First-principles data

crystal; case; theory; remark; ∂E^f/∂ε_biax, (001) plane, tensile ε > 0, q = -2, E_F = VBM [meV/%]; strain sensitivity of the defect formation energy under [100] uniaxial tensile stress, signed minimum over orientations (q = -2, Fermi level at VBM) [meV/%]; max ∂E_form/∂ε for [100] uniaxial stress, tension positive, maximum taken over orientations, charge state q = -2, ε_F = VBM [meV/%]
alpha-quartz O2Si; C_Si–Mg_Si center, in its lowest form at each charge; HSE06; not checked against measurements; 13; -32; 55